- YIrZn(100) surface (Cmcm, #63), 6.2 Å thick film: HSE06 hybrid DFT (remark: doubtful: it includes the strain energy of another functional's geometry) surface energy 1.43 J/m2
- Zr2Ta3Ge4(010) surface (P21/c, #14), 3.5 Å thick film: r2SCAN meta-GGA surface energy 2.19 J/m2